B$_{4}$NP$_{2}$As (space group No. 156) by PET-MAD-S 1.6 (machine-learned potential) => heat of formation -0.15 eV per atom
RuW$_{3}$Ta$_{4}$ (space group No. 12) by BLYP (remark: doubtful: it includes the strain energy of another functional's geometry) => heat of formation -0.19 eV per atom
NiCo$_{2}$Fe$_{5}$ (space group No. 139) by BEEF-vdW (remark: doubtful: it includes the strain energy of another functional's geometry) => heat of formation -0.04 eV per atom
copper aluminum disulfide (CuAlS$_{2}$) (space group No. 166) by HSE => heat of formation -0.88 eV per atom
Al$_{12}$NiCu (space group No. 148) by MACE-MPA-0 (machine-learned potential) => heat of formation -0.05 eV per atom
LiCu2TaSeS3 (space group C2) by HSE => heat of formation -0.91 eV per atom
bismuth dioxide (BiO$_{2}$) (space group No. 141) by optB88-vdW => heat of formation -1.01 eV per atom
PdSrS$_{2}$O (space group No. 63) by rMS-RPBEl (remark: doubtful: it includes the strain energy of another functional's geometry) => heat of formation -0.89 eV per atom
LaAuCdAs2 (space group P3m1) by r²SCAN => heat of formation -0.84 eV per atom
Mo4Pd5Pt3 (space group C2) by r²SCAN => heat of formation -0.22 eV per atom
Zr8NiRuGa2 (space group P422) by GGA-PBEsol => heat of formation -0.41 eV per atom
Hf$_{3}$Br$_{2}$Cl$_{4}$ (space group No. 156) by DFT-LDA (remark: doubtful: it includes the strain energy of another functional's geometry) => heat of formation -1.86 eV per atom
Ag$_{2}$BaSiO$_{3}$Se (space group No. 35) by DFT-LDA (remark: doubtful: it includes the strain energy of another functional's geometry) => heat of formation -1.68 eV per atom
ordered HgMn$_{3}$S$_{3.5}$Se$_{0.5}$ (space group No. 156) by HSE (remark: not the ground state; doubtful: it includes the strain energy of another functional's geometry) => heat of formation -0.90 eV per atom
GaNiSi$_{2}$O$_{6}$ (space group No. 146), R3 order with 50% unlike pairs by vdW-DF2 (remark: doubtful: it includes the strain energy of another functional's geometry) => heat of formation -1.94 eV per atom
Pt$_{4}$FeNi$_{3}$ (space group No. 123) by optB88-vdW (remark: doubtful: it includes the strain energy of another functional's geometry) => heat of formation -0.12 eV per atom
LiAg2BiSe4 (space group I-4) by SOGGA => heat of formation -0.20 eV per atom
Ti$_{4}$CuMg$_{3}$N$_{8}$ (space group No. 1) by GGA-PBEsol (remark: doubtful: it relaxed to a cell whose proportions differ from the given one's by over 8%) => heat of formation -1.25 eV per atom
Ga$_{2}$Cu$_{2}$Ca$_{2}$Ba (space group No. 166) by GGA-PBEsol => heat of formation -0.25 eV per atom
PtCoCd$_{2}$N (space group No. 123) by revTPSS (remark: doubtful: it includes the strain energy of another functional's geometry) => heat of formation 0.26 eV per atom
NbSn$_{2}$HfS$_{8}$ (space group No. 12) by PET-OMAD-S (machine-learned potential) => heat of formation -0.83 eV per atom
Fe2I5Br (space group Cm) by HSE (remark: doubtful: it includes the strain energy of another functional's geometry) => heat of formation -0.56 eV per atom
TiNb$_{4}$C$_{4}$ (space group No. 87) by r²SCAN-L (remark: doubtful: it includes the strain energy of another functional's geometry) => heat of formation -0.74 eV per atom
AgSr$_{2}$O$_{2}$Br (space group No. 166) by SOGGA => heat of formation -2.00 eV per atom